Relaxed structures from a DFT study of Zn at the (21-31) twin boundary in hcp Ru

They can include metastable forms and reference structures, such as a clean host or a free molecule. Learned potentials proposed many of the starting structures, and made any amorphous part.

A slab (Ru167Zn, net moment 2.1 μB), relaxed in r2SCAN with the first 24 atoms held:
168
Lattice="8.6692 6.1701 0 -6.474 6.1701 0 0 0 36.56" pbc="T T F"
Ru -3.426 5.297 16.71
Ru 1.621 5.297 16.71
Ru 6.669 5.297 16.71
Ru -2.357 2.965 16.772
Ru 2.691 2.965 16.772
Ru 1.265 9.135 16.772
Ru 0.242 3.263 17.549
Ru -1.184 9.433 17.549
Ru 3.864 9.433 17.549
Ru -5.107 6.9 17.895
Ru -0.059 6.9 17.895
Ru 4.989 6.9 17.895
Ru -2.416 6.271 18.692
Ru 2.632 6.271 18.692
Ru 7.679 6.271 18.692
Ru -1.924 2.556 19.03
Ru 3.123 2.556 19.03
Ru 1.697 8.726 19.03
Ru -0.541 4.71 19.712
Ru 4.506 4.71 19.712
Ru 3.08 10.88 19.712
Ru 0.541 2.297 19.809
Ru -0.885 8.467 19.809
Ru 4.162 8.467 19.809
Ru -5.608 5.984 6.496
Ru -0.558 5.985 6.494
Ru 4.486 5.988 6.495
Ru 0.581 3.578 6.623
Ru -0.849 9.741 6.618
Ru 4.19 9.738 6.617
Ru -1.927 3.941 7.257
Ru 3.121 3.945 7.255
Ru 1.693 10.115 7.256
Ru -0.893 1.53 7.419
Ru -2.325 7.699 7.423
Ru 2.72 7.699 7.425
Ru 1.644 1.749 8.11
Ru 0.217 7.921 8.115
Ru 5.267 7.924 8.111
Ru -3.783 5.563 8.197
Ru 1.264 5.564 8.199
Ru 6.31 5.567 8.197
Ru -1.263 5.819 8.943
Ru 3.785 5.819 8.944
Ru 2.359 11.99 8.944
Ru -0.165 3.41 9.082
Ru -1.592 9.583 9.082
Ru 3.455 9.583 9.081
Ru -2.702 3.725 9.814
Ru 2.346 3.725 9.815
Ru 0.919 9.895 9.814
Ru -3.04 7.486 9.977
Ru 2.008 7.487 9.979
Ru 7.056 7.487 9.978
Ru 0.909 1.616 10.703
Ru -0.518 7.786 10.702
Ru 4.531 7.787 10.702
Ru -4.492 5.385 10.828
Ru 0.556 5.386 10.828
Ru 5.604 5.386 10.828
Ru -1.967 5.671 11.559
Ru 3.081 5.671 11.559
Ru 1.655 11.841 11.559
Ru -0.89 3.261 11.706
Ru 4.158 3.26 11.706
Ru 2.732 9.431 11.706
Ru -3.419 3.568 12.402
Ru 1.629 3.568 12.402
Ru 0.202 9.739 12.402
Ru -3.765 7.316 12.572
Ru 1.282 7.316 12.572
Ru 6.33 7.316 12.571
Ru 0.184 1.429 13.315
Ru -1.243 7.599 13.315
Ru 3.805 7.6 13.315
Ru -5.232 5.205 13.444
Ru -0.185 5.205 13.444
Ru 4.863 5.206 13.444
Ru -2.7 5.504 14.168
Ru 2.348 5.504 14.168
Ru 7.395 5.505 14.168
Ru -1.617 3.084 14.281
Ru 3.431 3.084 14.281
Ru 2.004 9.254 14.281
Ru 0.881 3.382 14.972
Ru -0.545 9.553 14.972
Ru 4.503 9.553 14.972
Ru -4.456 7.173 15.223
Ru 0.591 7.173 15.223
Ru 5.639 7.173 15.223
Ru -0.496 1.285 15.956
Ru -0.884 5.069 16.049
Ru 4.163 5.07 16.049
Ru -1.923 7.455 15.956
Ru 3.125 7.455 15.956
Ru 2.737 11.24 16.049
Ru -3.025 4.407 20.517
Ru 2.024 4.406 20.518
Ru 0.597 10.577 20.518
Ru -4.125 6.786 20.63
Ru 0.922 6.785 20.626
Ru 5.971 6.785 20.627
Ru -0.168 0.356 21.381
Ru -1.596 6.525 21.376
Ru 3.452 6.525 21.379
Ru -1.253 2.749 21.594
Ru 3.794 2.747 21.595
Ru 2.369 8.919 21.593
Ru 1.266 2.453 22.28
Ru -0.16 8.624 22.276
Ru 4.888 8.622 22.279
Ru -4.869 4.861 22.369
Ru 0.178 4.861 22.369
Ru 5.227 4.862 22.37
Ru -2.346 4.565 23.111
Ru 2.701 4.565 23.108
Ru 1.276 10.737 23.112
Ru -3.412 6.971 23.264
Ru 1.636 6.969 23.261
Ru 6.683 6.968 23.261
Ru 0.537 0.503 23.979
Ru -0.89 6.672 23.982
Ru 4.162 6.678 23.98
Ru -0.535 2.923 24.155
Ru -1.96 9.091 24.15
Ru 3.083 9.095 24.152
Ru 1.993 2.62 24.885
Ru 0.564 8.796 24.862
Ru 5.608 8.792 24.86
Ru -4.137 5.032 24.992
Ru 0.909 5.031 24.986
Ru 5.957 5.029 24.991
Ru -1.613 4.743 25.732
Ru 3.44 4.738 25.724
Ru 2.006 10.91 25.727
Ru -2.679 7.143 25.873
Ru 2.359 7.145 25.863
Ru 7.412 7.145 25.859
Ru -5.206 6.842 26.593
Ru -0.16 6.849 26.572
Ru 4.888 6.833 26.596
Ru 0.167 3.083 26.747
Ru -1.252 9.261 26.749
Ru 3.8 9.253 26.745
Ru 2.706 2.789 27.435
Ru -2.337 2.77 27.478
Ru 1.296 8.944 27.474
Ru -3.434 5.174 27.611
Ru 1.62 5.19 27.583
Ru 6.665 5.174 27.624
Ru 4.134 4.919 28.33
Ru -0.538 1.114 28.444
Ru -0.897 4.921 28.356
Ru 3.107 7.274 28.449
Ru 2.729 11.108 28.361
Ru -1.923 7.294 28.475
Ru -4.514 7.057 29.132
Ru 0.568 7.052 29.139
Ru 5.61 7.055 29.15
Ru 0.977 3.36 29.324
Ru -0.427 9.451 29.279
Ru 4.573 9.473 29.304
Ru -1.596 2.933 29.939
Ru 2.062 9.102 29.941
Zn 3.506 2.919 30.021
Ru 2.234 5.302 30.049
Ru -2.731 5.341 30.055
Ru 7.383 5.348 30.07

A slab (Ru167Zn, net moment 2.6 μB), relaxed in r2SCAN with the first 24 atoms held:
168
Lattice="8.6692 6.1701 0 -6.474 6.1701 0 0 0 36.56" pbc="T T F"
Ru -3.426 5.297 16.71
Ru 1.621 5.297 16.71
Ru 6.669 5.297 16.71
Ru -2.357 2.965 16.772
Ru 2.691 2.965 16.772
Ru 1.265 9.135 16.772
Ru 0.242 3.263 17.549
Ru -1.184 9.433 17.549
Ru 3.864 9.433 17.549
Ru -5.107 6.9 17.895
Ru -0.059 6.9 17.895
Ru 4.989 6.9 17.895
Ru -2.416 6.271 18.692
Ru 2.632 6.271 18.692
Ru 7.679 6.271 18.692
Ru -1.924 2.556 19.03
Ru 3.123 2.556 19.03
Ru 1.697 8.726 19.03
Ru -0.541 4.71 19.712
Ru 4.506 4.71 19.712
Ru 3.08 10.88 19.712
Ru 0.541 2.297 19.809
Ru -0.885 8.467 19.809
Ru 4.162 8.467 19.809
Ru -5.608 5.984 6.497
Ru -0.558 5.985 6.495
Ru 4.486 5.988 6.495
Ru 0.581 3.578 6.623
Ru -0.849 9.741 6.618
Ru 4.19 9.738 6.617
Ru -1.927 3.941 7.257
Ru 3.121 3.945 7.255
Ru 1.693 10.115 7.256
Ru -0.892 1.53 7.42
Ru -2.325 7.699 7.423
Ru 2.72 7.699 7.425
Ru 1.644 1.749 8.111
Ru 0.217 7.921 8.115
Ru 5.267 7.924 8.111
Ru -3.783 5.563 8.197
Ru 1.264 5.564 8.199
Ru 6.31 5.567 8.197
Ru -1.262 5.819 8.943
Ru 3.785 5.818 8.944
Ru 2.359 11.99 8.944
Ru -0.165 3.41 9.082
Ru -1.592 9.583 9.082
Ru 3.455 9.583 9.081
Ru -2.701 3.725 9.814
Ru 2.347 3.725 9.815
Ru 0.919 9.895 9.814
Ru -3.04 7.486 9.977
Ru 2.008 7.487 9.979
Ru 7.056 7.487 9.978
Ru 0.909 1.616 10.703
Ru -0.517 7.786 10.702
Ru 4.531 7.787 10.702
Ru -4.492 5.385 10.829
Ru 0.557 5.385 10.828
Ru 5.604 5.386 10.828
Ru -1.967 5.671 11.559
Ru 3.081 5.671 11.559
Ru 1.655 11.841 11.559
Ru -0.89 3.261 11.706
Ru 4.159 3.26 11.706
Ru 2.732 9.431 11.706
Ru -3.419 3.568 12.402
Ru 1.629 3.568 12.402
Ru 0.202 9.739 12.402
Ru -3.765 7.316 12.572
Ru 1.282 7.316 12.572
Ru 6.33 7.316 12.571
Ru 0.184 1.429 13.315
Ru -1.242 7.599 13.315
Ru 3.805 7.599 13.315
Ru -5.232 5.205 13.444
Ru -0.184 5.205 13.444
Ru 4.863 5.205 13.444
Ru -2.7 5.504 14.168
Ru 2.348 5.505 14.168
Ru 7.395 5.505 14.168
Ru -1.617 3.084 14.281
Ru 3.431 3.084 14.281
Ru 2.005 9.254 14.281
Ru 0.881 3.382 14.972
Ru -0.545 9.553 14.972
Ru 4.503 9.553 14.972
Ru -4.456 7.173 15.223
Ru 0.592 7.173 15.223
Ru 5.639 7.173 15.223
Ru -0.496 1.285 15.957
Ru -0.884 5.069 16.048
Ru 4.163 5.07 16.049
Ru -1.922 7.455 15.956
Ru 3.125 7.455 15.956
Ru 2.737 11.24 16.049
Ru -3.024 4.407 20.519
Ru 2.024 4.406 20.522
Ru 0.597 10.576 20.518
Ru -4.125 6.787 20.628
Ru 0.923 6.786 20.632
Ru 5.971 6.785 20.627
Ru -0.169 0.355 21.377
Ru -1.595 6.525 21.379
Ru 3.453 6.526 21.377
Ru -1.253 2.75 21.594
Ru 3.794 2.749 21.594
Ru 2.368 8.918 21.594
Ru 1.265 2.455 22.279
Ru -0.159 8.624 22.279
Ru 4.888 8.623 22.276
Ru -4.869 4.86 22.372
Ru 0.178 4.86 22.373
Ru 5.226 4.862 22.369
Ru -2.346 4.567 23.113
Ru 2.7 4.567 23.112
Ru 1.276 10.737 23.109
Ru -3.411 6.969 23.259
Ru 1.637 6.969 23.26
Ru 6.685 6.969 23.261
Ru 0.539 0.504 23.98
Ru -0.884 6.672 23.982
Ru 4.158 6.674 23.98
Ru -0.541 2.928 24.149
Ru 3.084 9.098 24.148
Ru -1.963 9.094 24.151
Ru 1.989 2.624 24.86
Ru 0.567 8.79 24.86
Ru 5.609 8.795 24.862
Ru -4.14 5.03 24.991
Ru 0.918 5.035 25.019
Ru 5.96 5.03 24.99
Ru -1.618 4.744 25.731
Ru 3.441 4.739 25.733
Ru 2.013 10.907 25.73
Ru -2.684 7.148 25.862
Ru 2.372 7.138 25.881
Ru 7.411 7.142 25.861
Ru -5.202 6.848 26.58
Ru 4.895 6.843 26.576
Ru -0.17 6.855 26.596
Ru 0.175 3.088 26.749
Ru -1.249 9.252 26.745
Ru 3.794 9.243 26.755
Ru -2.338 2.777 27.477
Ru 2.707 2.778 27.466
Ru 1.28 8.945 27.484
Ru -3.429 5.176 27.615
Ru 1.603 5.173 27.574
Ru 6.67 5.183 27.605
Ru -0.903 4.922 28.349
Ru 4.172 4.907 28.345
Ru -1.963 7.284 28.446
Ru 2.711 11.099 28.354
Ru -0.51 1.129 28.453
Ru 3.106 7.279 28.455
Ru -4.48 7.04 29.14
Ru 0.535 7.078 29.144
Ru 5.604 7.059 29.127
Ru 0.913 3.24 29.298
Ru -0.485 9.491 29.306
Ru 4.573 9.47 29.301
Ru 3.454 2.928 29.922
Ru 2.023 9.127 29.931
Ru -1.62 2.917 29.955
Ru -2.719 5.347 30.065
Zn 2.277 5.354 30.121
Ru 7.365 5.36 30.066
